Computed values

Formula	Symmetry	Case	Functional	Work function [eV]
orthorhombic TaFeGe	Pnma, no. 62	(210) surface plane, nonmagnetic calculation	PBEsol	4.66
tetragonal Ta3Mo4	I4/mmm, no. 139	(110) surface plane	r²SCAN	4.62
hexagonal YFe3	P63/mmc, no. 194	(10-10) surface plane	r²SCAN	3.22
inverse perovskite Ba3PbO	Pm-3m	(210) surface	r²SCAN+rVV10	2.44
rhombohedral TiNb2C2	R-3m, no. 166	(01-15) surface plane	r²SCAN	4.27
hexagonal Nb5Ga4	P63/mcm, no. 193	(10-11) surface plane	LDA	4.31
tetragonal UPt8	I4/mmm, no. 139	(301) surface plane	r²SCAN	4.92
rhombohedral Ti3Ru4Si	R-3m, no. 166	(10-10) surface plane	r²SCAN	3.84
tetragonal YNiB4	I4/mmm, no. 139	(111) surface plane, nonmagnetic calculation	r²SCAN+rVV10	4.26
hexagonal Sc3V2Si3	P63/mcm, no. 193	(0001) surface plane	r²SCAN	3.47
orthorhombic TiTa2C3	Immm, no. 71	(105) surface plane	PBEsol	3.75
Heusler Ni2TaGa	-	(331) surface plane, nonmagnetic calculation	r²SCAN	4.78